First-principles data

[r2SCAN molecular dynamics] α-quartz SiO2(0001) with 9.7 geminal silanols per nm², after adding 5.6 HF per nm², one impact of a neutral 50 eV Ar atom, along the surface normal, aiming point 0.1 Å from the uppermost Si atom, trajectory missing O 3.1 Å above the top by 0.63 Å and H 2.6 Å above the top by 0.63 Å, 0 K slab, depth d > 0 below the host's highest atom, d < 0 above it (remark: the total energy wasn't well conserved; one trajectory, not a mean): kinetic energy of the substrate at t = 0.8 fs = 0.00 eV, kinetic energy of the substrate at t = 5 fs = 0.00 eV, kinetic energy of the substrate at t = 9.2 fs = 0.04 eV, kinetic energy of the substrate at t = 13.5 fs = 1.69 eV, kinetic energy of the substrate at t = 16.1 fs = 7.36 eV, kinetic energy of the substrate at t = 19.1 fs = 16.93 eV
[r2SCAN molecular dynamics] Mo(110), with half a layer of O in threefold hollows (2×1), one impact of a neutral 50 eV Ar atom, incident along the normal, on a line that passes 0.72 Å from O 1.1 Å above the top and 0.97 Å from Mo 0.1 Å below the top, slab at 0 K, depths below the host's highest atom, negative above it (remark: one trajectory, not a mean): kinetic energy of the substrate at t = 41.2 fs = 30.57 eV, kinetic energy of the substrate at t = 52.5 fs = 20.96 eV, kinetic energy of the substrate at t = 63 fs = 23.53 eV, kinetic energy of the substrate at t = 85.4 fs = 20.43 eV, kinetic energy of the substrate at t = 96.5 fs = 14.38 eV, kinetic energy of the substrate at t = 137.5 fs = 10.87 eV
[r2SCAN molecular dynamics] dimerized Si0.5Ge0.5(100) (2×1) with one Cl adsorbed on every dimer atom, one impact of a neutral 35 eV Ar atom, θ_i = 0°, aim point 0.1 Å off the centre of the largest gap between the top atoms, impact parameters 1.85 Å to Ge (1.2 Å below the top) and 0.23 Å to Ge (2.5 Å below the top), T = 0 K, depth zero at the host's topmost atom and positive inward (remark: one trajectory, not a mean): kinetic energy of the substrate at t = 1 fs = 0.00 eV, kinetic energy of the substrate at t = 6 fs = 0.00 eV, kinetic energy of the substrate at t = 11 fs = 0.00 eV, kinetic energy of the substrate at t = 16 fs = 0.01 eV, kinetic energy of the substrate at t = 21.1 fs = 0.06 eV, kinetic energy of the substrate at t = 26.2 fs = 0.13 eV
[r2SCAN molecular dynamics] Si(100)-(2×1):H (one H per dimer atom) after exchange of 6.8 H per nm² for Cl, one impact of a neutral 25 eV Ar atom, normally incident, aimed 1.95 Å from Cl at height 1.9 Å and 1.23 Å from Si at depth 2.5 Å, substrate temperature 0 K, depths relative to the highest substrate atom, negative above it (remark: one trajectory, not a mean): kinetic energy of the substrate at t = 670.3 fs = 4.88 eV
[r2SCAN molecular dynamics] a-Si3N4 with F and NH (rearranged structure), one impact of a neutral 25 eV Ne atom, incident along the surface normal, aim point 0.1 Å from the topmost Si, trajectory 0.69 Å from F (0.6 Å above the top) and 0.10 Å from Si (0.8 Å below the top), T = 0 K, depth measured down from the topmost host atom (negative above) (remark: one trajectory, not a mean; a learned potential made the glass): kinetic energy of the substrate at t = 0.8 fs = 0.00 eV, kinetic energy of the substrate at t = 5 fs = 0.00 eV, kinetic energy of the substrate at t = 9.3 fs = 0.10 eV, kinetic energy of the substrate at t = 13.2 fs = 3.81 eV, kinetic energy of the substrate at t = 15.8 fs = 10.12 eV, kinetic energy of the substrate at t = 22.7 fs = 13.69 eV
[r2SCAN molecular dynamics] bare (100) face of Ge with tilted dimers in p(2×2) periodicity, one impact of a neutral 50 eV Ar atom, θ_i = 0°, aim point 0.1 Å off the centre of the largest gap between the top atoms, impact parameters 1.88 Å to Ge (1.6 Å below the top) and 0.26 Å to Ge (3.0 Å below the top), T = 0 K, depth zero at the host's topmost atom and positive inward (remark: one trajectory, not a mean): kinetic energy of the substrate at t = 0.8 fs = 0.00 eV, kinetic energy of the substrate at t = 5 fs = 0.00 eV, kinetic energy of the substrate at t = 9.2 fs = 0.00 eV, kinetic energy of the substrate at t = 13.4 fs = 0.00 eV, kinetic energy of the substrate at t = 17.7 fs = 0.02 eV, kinetic energy of the substrate at t = 22.1 fs = 0.20 eV
[r2SCAN molecular dynamics] WSe2 in the monolayer limit, one impact of a neutral 25 eV Ar atom, at normal incidence, trajectory 0.51 Å from the outermost Se and 1.48 Å from W lying 1.7 Å below the top, 0 K substrate, depths referenced to the uppermost host atom, positive downward, negative above it (remark: one trajectory, not a mean): kinetic energy of the substrate at t = 140.8 fs = 4.06 eV, kinetic energy of the substrate at t = 354.9 fs = 4.84 eV